- sodium scandium selenide (NaSc3Se4) (No. 194), (0001) surface: DFT-r2SCAN vacuum work function 1.47 eV
- Ca$_2$Pd$_2$Cd (No. 15), (001) facet: DFT-r2SCAN vacuum work function 3.05 eV
- NiPdTe (Pnma), (210) surface, no spin: DFT-r2SCAN vacuum work function 4.59 eV
- Zr$_6$RhBi$_2$ (No. 189), (10$\bar{1}$0) facet: DFT-r2SCAN vacuum work function 3.89 eV